At the r²SCAN level, CsMgAcF6 (Imma) shows an average atomic basin volume of cesium from Bader analysis of 35.8 Å3, an average atomic basin volume of magnesium from Bader analysis of 4.5 Å3, an average atomic basin volume of actinium from Bader analysis of 21.9 Å3 and an average atomic basin volume of fluorine from Bader analysis of 16.3 Å3. According to r2SCAN+rVV10, beta-HgS (F-43m) has an average atomic basin volume of mercury from Bader analysis of 25.2 Å3 and an average atomic basin volume of sulfur from Bader analysis of 26.1 Å3.